Computed values

compound; case; method; remark; E_seg (from bulk Ge) [eV]; impurity segregation energy (interface minus bulk TiGe2) [eV]; E(impurity in TiGe2) − E(impurity in Ge) [eV]
Ge(001)/TiGe2(010) heterointerface with P atoms occupying Ge sites; sheet concentration of 1.24×10¹⁴ atoms/cm²; DFT (r2SCAN); "the contact is strongly strained; the reference site may not be converged; an idealized interface; this method failed its lab check"; -1.45; -0.40; -1.04